DFT (PBEsol) run on CdMgTe₂ (P3m1, #156), at 1.5 GPa finished: volume per atom = 32.4 A^3/atom
DFT (PBEsol) run on Pd₃AuSn₂ (P3̄m1, #164), -2% uniaxial strain along [1-100] finished: volume per atom = 16.9 A^3/atom